Simulation summary

| formula | space group | functional | magnetization M [Bohr magnetons per atom] |
|---|---|---|---|
| RbPtUSe₃ | Cmcm | r2SCAN+rVV10 | 0.00 |
| CrFe₅Rh₆ | Immm | DFT (r2SCAN) | 1.55 |
| Ba₆Zn₅ | Immm | DFT (r2SCAN) | 0.04 |
| TaCrB4 | P6/mmm | DFT (r2SCAN) | 0.00 |
| CaMnO₃ | R3̄ | r2SCAN+U | 0.00 |
| ScAm(BO₃)₂ | R3̄ | DFT (r2SCAN) | 0.60 |
| Ba₂LaCu₃O₆ | P4/mmm | DFT (r2SCAN) | 0.00 |
| Zr5Cu4Zn | P4/mmm | DFT (r2SCAN) | 0.29 |
| RbGaUBr₆ | P3̄1c | r2SCAN+U | 0.22 |
| Sc2Zn3Si | Fmmm | DFT (r2SCAN) | 0.07 |
| Ti₁₂Nb₆Ir | R3̄ | DFT (r2SCAN) | 0.00 |
| MnFe₃Ga | P2₁/m | DFT (r2SCAN) | 2.22 |